Compound & Symmetry & Case & Theory & Remark & Result \\
\hline
In4GaBAs6 & P1, triclinic & - & HISS+SOC & - & computed largest spacing between adjacent energy levels near the Fermi level 0.512 eV; computed energy gap between occupied and unoccupied states 0.512 eV \\
LaPd2GeSb (110) & P4/nmm, tetragonal & 4.5 Å film & DFT-PBEsol & - & DOS near E_F (about ±0.2 eV) 0.705 states/eV per atom \\
Pd2GeO6 & C2/m, monoclinic & 2D sheet, 2 layers & r²SCAN+D3(BJ)-ATM & - & computed bandgap 1.74 eV \\
Ca4MgAg & P4/mmm, tetragonal & In_Mg center, 25% In & DFT-HSE06 & - & DOS near E_F (about ±0.4 eV) 0.666 states/eV per atom \\
Pd2Bi & Cmc2_1, orthorhombic & - & PET-MAD-S 1.6 (machine-learned potential) & without LO-TO splitting & ω_max(Γ) 169 cm-1 \\
Fe4IrAl5 & P4/mmm & (110) surface, 6.1 Å film & DFT-PBEsol & - & vacuum work function 4.85 eV \\
MnFe2Co3 & P4/mmm & (101) surface, 10.7 Å film & DFT-HSE06 & - & vacuum work function 3.85 eV \\
ScPt2 & Fddd & Ni substituting for Pt (next to 6 Pt and 6 Sc), 1 in 16 & DFT-PBEsol & - & ΔE_sub 1.12 eV \\